Task: estimate the DD-r²SCAN result for the H–Cl complex (H_i–Cl_C) in 4H-carborundum (#186) (minimum-energy configuration at every charge state) (remark: not checked against measurements).
Answer: lowest eigenvalue of the elastic dipole tensor in charge state +1, with the Fermi level at the VBM (positive for lattice expansion) 18.3 eV, middle principal elastic dipole moment at charge +1, Fermi level at VBM (sign convention: positive expands the crystal) 21.8 eV and highest elastic dipole principal value for the defect with charge +1, Fermi level at the top of the valence band (expansion positive) 22.9 eV

Task: estimate the optB88-vdW//rev-vdW-DF2 result for N2H4 adsorbed on Mo(111) (remark: the same calculation in rev-vdW-DF2 missed its lab check on binding energies).
Answer: ΔG_ads (harmonic approximation, 200 °C, 10 Pa) -0.20 eV, ΔG_ads (harmonic approximation, 300 °C, 10 Pa) 0.05 eV and ΔG_ads (harmonic approximation, 400 °C, 10 Pa) 0.30 eV